Calculated properties

According to SevenNet-0 (machine-learned potential), FeCrV2 in Fm-3m, #225 has a heat of formation of -0.23 eV atom⁻¹.

According to r2SCAN meta-GGA, Ta2AlScO8 in Cmmm, #65 (remark: doubtful) has an electron effective mass m* of 1.09 m₀.